Simulation summary

[DFT-r2SCAN] Sc₇Te [#63], (001) slab, ScTe termination above Sc: vacuum work function = 3.24 eV
[r²SCAN+U] RbW₃Cl₉ [#147], (101̄0) slab, 2 Cl termination above Cl, from the bulk band edges: CBM depth below vacuum = 4.43 eV
[r²SCAN with HSE06 band edges] InS [Pnnm], interstitial H, in the growth that favours it most: defect formation energy E^f for a mid-gap Fermi level = 1.21 eV
[r²SCAN with HSE06 band edges] Mg₂Si₂As₃P [#5], phosphorus vacancy defect, under the most favorable growth conditions for the defect (remark: further charges may be stable): formation energy at the VBM for charge state +3 = 1.65 eV, formation energy at the VBM for charge state +2 = 1.82 eV, formation energy at the VBM for charge state +1 = 1.85 eV, formation energy at the VBM for charge state 0 = 2.71 eV, formation energy at the VBM for charge state -1 = 3.86 eV, formation energy at the VBM for charge state -2 = 6.21 eV
[DFT-r2SCAN] Cu₃N [#221], (110) slab, 2 Cu termination above CuN: vacuum work function = 4.45 eV; vs measured: Cu3N (Pm-3m): work function = 5.06 eV
[DFT-r2SCAN] ZnTe, tantalum interstitial migration, q = +1, unpaired electrons: 2 (remark: The search reached its limit of time before it had tried every likely hop, so a lower path is likelier than usual; this method missed its lab check): migration barrier in all three dimensions = 1.34 eV
[DFT-r2SCAN] Sr2FeReO6 [I4/m], (101) surface, ending in half a plane of Fe over O: atom-projected moment m of the Fe atoms closest to the surface = 2.97 μB, atom-projected moment m of the Re atoms closest to the surface = 0.42 μB
[DFT-r2SCAN] Ba₂BiO₄ [#1], (001) slab, O termination above O, 2 Ba and O, from the bulk band edges: ionization potential (IP) = 2.49 eV
[DFT-r2SCAN] Ti₃ZnC [#221], (110) slab, half a plane of Ti termination above TiZnC: mean in-plane tensile surface stress = 1.6 N/m
[DFT-r2SCAN] MgBeSn₂P₄ [#82], (110) slab, BeSnP₂ termination above P and, on the other side, P termination above MgSn: averaged surface energy E_surf = 0.86 J m-2, onset of empty surface states below the bulk CB edge = 0.47 eV, mean surface stress (f_xx + f_yy)/2 (tension positive) = 0.6 N/m
[DFT-r2SCAN] ScZrAl₂ [#123], (100) slab, half a plane of Al termination above ScZr: vacuum work function = 4.07 eV
[r²SCAN+U] MgV₂O₅ [#63], (001) slab, O termination above V: surface energy γ = 1.13 J m-2